Within r2SCAN-D4//ωB97X-D3(BJ), the product complex (PC) for Ir(CH2CHCH2)(CO)3 + HI → IrI(CO)3 + CH3CHCH2 (protolysis, gas phase) (2S+1 = 1) (remark: not checked against measurements) is found to have an enthalpy at 298 K relative to the separated reactants of -122.8 kJ/mol.
an adlayer of PF3 on Si-terminated CoSi2(111) (1.12 nm² cell) was studied in RPBE//rev-vdW-DF2 (remark: not checked against measurements), where its mean adsorption energy per adsorbate (negative if bound) (0.9 per nm²) equals -0.65 eV, its mean adsorption energy per adsorbate (negative if bound) (1.8 per nm²) equals -0.62 eV, its mean adsorption energy per adsorbate (negative if bound) (2.7 per nm²) equals -0.57 eV, its mean adsorption energy per adsorbate (negative if bound) (3.6 per nm²) equals -0.30 eV and its mean adsorption energy per adsorbate (negative if bound) (4.5 per nm²) equals -0.07 eV.
Within ωB97X-D3(BJ), the abstraction RhH(CO)4(g) + OH(g) → Rh(CO)4(g) + H2O(g) is found to have a Rh-H distance (reacting bond in the first reactant) of 1.58 Å, a Rh-H Mayer bond order (reacting bond in the first reactant) of 0.78 and a Hirshfeld charge on the Rh in the first reactant of 0.16 e.
One NH3 molecule in regular-density glassy SiO2 (structure created by bond switching) (closest guest–host pair H···O at 1.99 Å, in one cell's bottleneck, bounded by a ring of 7 Si plus 7 O and centred 2.33 Å from the nearest atom of the glass without the guest) was studied in transition-state theory on r2SCAN+rVV10 (remark: not checked against measurements; the glass is a bond-switching model; uncertain by an order of magnitude or more; a real film may be far more permeable), where its log10 of the permeability in mol/(m s Pa) (that cell's, dilute gas, 200 °C) equals -21.7, its log10 of the permeability in mol/(m s Pa) (that cell's, dilute gas, 400 °C) equals -19.8 and its log10 of the permeability in mol/(m s Pa) (that cell's, dilute gas, 900 °C) equals -17.7.